Calculated properties

Formula  System  Method  Remark  log10 k$_{ads}$→TS (k in s⁻¹) at 100 °C  log10 k$_{ads}$→TS (k in s⁻¹) at 200 °C  log10 k$_{ads}$→TS (k in s⁻¹) at 300 °C  log10 k$_{ads}$→TS (k in s⁻¹) at 400 °C
low-cristobalite SiO$_2$(101) with 4.9 single silanol groups per square nanometre  reaction O-H* + FeCp2 → O-Fe(C5H5)* + CpH (first ligand exchange), surface cell area 1.63 nm²  transition-state theory on r2SCAN+rVV10  this method missed its lab check on barriers; a higher saddle may lie on the way; a spin crossing wasn't calculated; a structure isn't fully relaxed; its electronic state is in doubt; the path was followed in a higher electronic state  -14.4  -8.6  -4.7  -2.0